Simulation summary

molybdenum phosphide (MoP) in P6_3/mmc, #194, neutral native P interstitial, under +1% of biaxial strain in the (0001) plane, 36-atom cell by DFT-PBEsol => maximum host-atom displacement Δr_max 0.925 Å
YZr3Al8 in P3m1, #156, neutral antisite Zr on the Al sublattice (site 1 of 4), 36-atom cell by DFT (r2SCAN) => electronic DOS in a window of about ±0.4 eV centered on the Fermi energy 0.451 states/eV per atom